We ran r2SCAN meta-GGA on Cu7In (Fm-3m) and found that its volume is 13 Å^3/atom.
When ordered GaSb0.75As0.25 (I-42m) is calculated with r2SCAN+rVV10, the density is 5.56 g/cc, the energy above the convex hull of competing phases is 15 meV atom⁻¹ and the crystal binding energy relative to isolated atoms is 3.20 eV/atom.
When SrY2Se4 (Pnma) is calculated with r2SCAN+rVV10, the lattice contribution to the thermal conductivity along a at room temperature (Boltzmann transport, r2SCAN functional) is 1.24 W/(m·K), the lattice contribution to the thermal conductivity along b at room temperature (Boltzmann transport, r2SCAN meta-GGA) is 3.37 W/(m·K), the c-axis phonon thermal conductivity κph at room temperature (Boltzmann transport equation, r²SCAN meta-GGA) is 1.72 W/(m·K), the thermal-conductivity-weighted median phonon mean free path at room temperature from r2SCAN BTE calculations is 15.9 nm, the r2SCAN-BTE orientationally averaged lattice thermal conductivity at room temperature in the isotopically pure limit is 2.14 W/(m·K) and the Γ_4ph/Γ_total of heat-carrying phonons at room temperature (r2SCAN, BTE) is 13.3 %.
When NiSnO3 (R-3) is calculated with r2SCAN+U (remark: without scattering by spins), the κL along a at room temperature (BTE, r2SCAN+U) is 13.69 W/(m·K), the b-axis κL at room temperature from the phonon BTE with r2SCAN+U is 13.69 W/(m·K), the κL along c at room temperature (r2SCAN+U, phonon BTE) is 14.58 W/(m·K), the largest principal value of the r2SCAN+U BTE lattice thermal conductivity tensor at room temperature is 14.58 W/(m·K) and the average κL at room temperature without isotope scattering (r2SCAN+U, phonon BTE) is 14.27 W/(m·K).